At the r2SCAN level, an In atom (with a share of the trapped electrons; neighbours O at 2.15, 2.23, 2.26, 2.29 and 2.33 Å; nearest metal In at 3.05 Å; 2.22 Å from the defect) at an O vacancy holding one H (charge -1; as H on metal; the missing O was bonded to 4 In; nearest metals In at 1.9 Å, In at 2.2 Å, In at 2.4 Å, In at 2.4 Å and In at 3.4 Å) in non-crystalline In2O3 (remark: not checked against measurements; a learned potential made the glass; it may ionize in a larger cell; metals trap two of the electrons, and in HSE06 such forms are almost never as stable as charge +1; includes a lasting rearrangement of the glass; without the cell's charged background, about 0.2 eV higher per unit of positive charge; with the core hole its sign may differ) shows an initial-state In 1s binding-energy shift (relative to its element's mean in the defect-free film) of 0.11 eV and an initial-state In 1s binding-energy shift (relative to the same atom without the defect) of 0.02 eV.